1. YAsS₄ (space group P1̄), 2D sheet, 1-layer: PET-OMAD-S+D3(BJ) (machine-learned potential) enthalpy of formation -0.89 eV atom⁻¹
2. BaPdGe₃ (space group I4mm), (100)-oriented surface, t_film = 6.8 Å: optB88-vdW (remark: doubtful: it includes the strain energy of another functional's geometry) surface energy 0.80 J m-2